Computed values

chalcopyrite AgGaS2, neutral point defect v(Ag)
functional: r2SCAN
total magnetic moment change ΔM upon vacancy formation: 0.00 Bohr magnetons

Ti2CS in P63/mmc, neutral C vacancy
functional: r2SCAN
total magnetic moment change ΔM upon vacancy formation: 0.00 Bohr magnetons